Computed values

Y2Pd5Ge3 (space group Cmc21) by DFT-r2SCAN => electrons per atom (filled shells, Y 4d) 2.0, band centre from the Fermi level (filled shells, Y 4d) -2.73 eV, electrons per atom (filled shells, Pd 4d) 9.3, band centre from the Fermi level (filled shells, Pd 4d) -3.40 eV, electrons per atom (filled shells, Ge 4s) 1.4, band centre from the Fermi level (filled shells, Ge 4s) -9.12 eV
Ba4Pt2Au5 (space group P2/m) by DFT-r2SCAN => electrons per atom (filled shells, Ba 5p) 6.0, band centre from the Fermi level (filled shells, Ba 5p) -13.77 eV, electrons per atom (filled shells, Pt 5d) 9.4, band centre from the Fermi level (filled shells, Pt 5d) -2.59 eV, electrons per atom (filled shells, Au 5d) 9.8, band centre from the Fermi level (filled shells, Au 5d) -4.33 eV